Computed values

Calculations on orthorhombic HfSnTe4 (Cmc2_1, orthorhombic) with AMSET without the carriers' screening of phonons (r2SCAN's bands fitted to HSE06's, with spin-orbit coupling) yield a share of polar phonons in the pure crystal's scattering of holes at 600 K of 95 %, a ratio of the best axis's peak power factor with holes at 600 K by AMSET to the worst axis's at that doping of 2.2, a peak power factor with holes at 600 K by AMSET along the best axis of 14.5 μW/(cm K²), a conductivity with 10¹⁹ holes per cm³ at 600 K by AMSET of 93 S/cm and a mobility with 10¹⁹ holes per cm³ at 600 K by AMSET of 56 cm²/(V s). With DFT-r2SCAN, we obtain for trigonal TiNb3Al2C2 (P3m1, trigonal) a theoretical band gap of 0.0 eV.